Simulation summary

| Crystal | Space group | Method | Result |
|---|---|---|---|
| scheelite-type YAsO4 | I41/a | a calculation of effective masses (r2SCAN on HSE06's structure, without spin-orbit coupling) | lowest hole effective mass in any crystal direction 2.96 m_0; hole effective mass in the heaviest direction 8.01 m_0; splitting between the top two valence bands at the VBM 0.00 eV; minimum energy separation to the next conduction band for states near the CBM 1.23 eV; closest approach in energy of the top valence band to the next lower band around the VBM 0.00 eV; magnitude of the exchange splitting of the conduction band edge 0.00 eV |
| Cd3CaGe4P8 | P-4 | DFT (r2SCAN) | magnetic moment 0.00 Bohr magnetons per atom |